Computed values

## Y2In3Ga3As8 (space group P3m1, no. 156)
PET-OMat-S (machine-learned potential) results
enthalpy of formation: -0.42 eV atom⁻¹

## Hf2NiAg (space group Fm-3m)
SCAN results
remark: doubtful: it includes the strain energy of another functional's geometry
enthalpy of formation: -0.11 eV atom⁻¹

## CuAgSb (space group P4/nmm)
r²SCAN-L results
remark: doubtful: it includes the strain energy of another functional's geometry
enthalpy of formation: 0.12 eV atom⁻¹

## CsBiS2 (space group R-3m, no. 166)
MACE-MPA-0 (machine-learned potential) results
enthalpy of formation: -0.77 eV atom⁻¹